First-principles data

phonons alone in PBEsol, at 300 K gives Zr2GeSiTe2 (P-4m2, #115) an electron mean free path at 300 K of 28.3 nm. DFT-r2SCAN gives Mg2Pd9Pb (I4mm, #107) a density of 10.65 g/cm3, an energy above the convex hull of competing phases of 14 meV/atom, a cohesive energy E_c of 4.00 eV/atom and a density of states at the Fermi level of 0.77 per eV per atom. DFT-r2SCAN gives monoclinic GeAs (C2/m) a calculated Kane energy at the minimum direct band gap of 1.61 eV and a calculated blueshift of the optical absorption onset from the electronic band gap of 0.49 eV. DFT-r2SCAN gives TlTaB2O6 (Pmn2_1, #31) (remark: without LO-TO splitting) a top zone-centre optical mode of 1510 cm^-1. r2SCAN+U predicts that Li2NiF4 (Pbam) has a formation energy per atom of -2.79 eV/atom. DFT-r2SCAN gives ZrZnGa2 (P4/mmm) a density of 7.45 g/cm3, an energy above the convex hull of competing phases of -9 meV/atom and a density of states at the Fermi level of 0.22 per eV per atom. DFT-r2SCAN predicts that LiAu2Al (Fm-3m, #225) (wavelength: 633, thickness: 10) has an a* of 8, a CIELAB b* of -7, a C* of 11, a solar absorptance of a flat surface of 20 %, a T_vis (10 nm film) of 26 % and a width of the energy window where the principal components of Re ε differ in sign of 0.00 eV. DFT-r2SCAN predicts that Ba2Sr2Ti3GeO12 (R-3m) has a calculated direct gap E_g^dir of 2.52 eV.